First-principles data

[PBE0-D3(BJ)] gaseous Li(allyl): shortest Li-C distance (centre to ligand) = 2.020 Å, longest Li-C distance (centre to ligand) = 2.067 Å, intrinsic atomic orbital charge on the central Li = 0.92 e, Bader charge on the central Li = 0.88 e